DFT results

1. Nb₂Os [P3̄m1, trigonal]: SCAN+rVV10 theoretical band gap Eg 0.00 eV